Simulation summary

Crystal; System; Functional; ⁷⁵As nuclear quadrupole coupling constant [MHz]; Nuclear quadrupole coupling asymmetry η; net unpaired spin inside the atomic Voronoi polyhedron [electrons]; net s-electron spin within the atom's projector augmented-wave sphere [electrons]; p-projected spin magnetization within the atom's PAW sphere [electrons]; d contribution to the site's PAW-sphere spin magnetisation [electrons]
zinc-blende GaAs; tellurium on the arsenic site paired with a gallium-on-arsenic antisite, charge 0, spin 1/2, about Cs symmetry, nucleus: As with 4 Ga at 2.46 to 2.47 Å, 3.99 Å from the atom with the most spin; HSE06; 19.0; 0.15; 0.064; 0.003; 0.033; 0.001